a-InGaZnO4 at a low density of 5.53 g/cm³, Ga atom (bonded to 4 O; 3.23 Å from the defect) at interstitial H (charge -1; as a hydroxyl; nearest metals In at 2.5 Å, Ga at 2.5 Å, Ga at 2.6 Å, Zn at 2.6 Å and In at 3.1 Å) | r2SCAN (remark: not checked against measurements; a learned potential made the glass; metals trap two of the electrons, and in HSE06 such forms are almost never as stable as charge +1; includes a lasting rearrangement of the glass; without the cell's charged background, about 0.2 eV higher per unit of positive charge; with the core hole its sign may differ) | initial-state Ga 1s core-level shift (CLS) from the mean Ga binding energy in the defect-free film -0.18 eV | initial-state chemical shift of the Ga 1s XPS binding energy from the same atom's defect-free value 0.08 eV
methylated a-SiO2 (SiOCH model) with 2.8 Si-CH3 and 1.4 OH per nm², reaction Ru(tmm)(CO)3 → Ru(tmm)(CO)2* + CO (Ru(tmm)(CO)3 = tricarbonyl(trimethylenemethane)ruthenium) at a full inhibitor layer of acetic acid (bound by AcOH + OH* → C2H3O2* + H2O; 0.7 per nm²), at a gas pressure of 10 Pa, in a 1.45 nm² simulation cell | transition-state theory on r2SCAN+rVV10 (remark: not checked against measurements; an unconfirmed saddle; one patch of a glass that a learned potential made; the slab may have a lower form; with estimated vibrations) | Arrhenius activation energy at 250 °C, relative to the adsorbed state 1.72 eV | log10 of the attempt frequency for reaction from the adsorbed state in s⁻¹ at 250 °C 13.1 | log10(k/s⁻¹) from the adsorbed state at 250 °C -3.4 | decadic logarithm of the reverse reaction rate constant, k in s⁻¹, at 250 °C 10.0 | log10 of the reaction probability per surface collision at 250 °C -17.1
diamond cubic Si (Fd-3m), B_Si-C_i, charge 0, spin 1/2, about C2v symmetry, nucleus: Si with 4 Si at 2.34 to 2.36 Å, 4.55 Å from the atom with the most spin, mean of 4 alike | PBEsol on HSE06 geometries | atomic spin population (Voronoi partitioning) 0.014 electrons
bare amorphous HfO2, reaction HfCl4 → HfCl3* + Cl* at a full inhibitor layer of (dimethylamino)trimethylsilane (bound by SiMe3(NMe2) → SiC3H9* + C2H6N*; 0.8 per nm²), 1.19 nm² cell | optB88-vdW//r2SCAN+rVV10 (remark: not checked against measurements; from a constrained structure, not a true saddle; one patch of a glass that a learned potential made) | ETS − E(separated reactants) -2.82 eV | transition-state energy relative to the adsorbed state 0.08 eV | TS energy on the inhibited surface relative to that on the uninhibited surface, each at its best site 0.57 eV
a single Mo adatom on Ru(0001) with Ga in a quarter of its top layer | r2SCAN+rVV10 (remark: this method missed its lab check on metal adatoms; the slab's magnetism may be an artefact; the added element's arrangement is assumed) | adatom adsorption energy, E_ads = E(slab+atom) − E(slab) − E(atom) -4.653 eV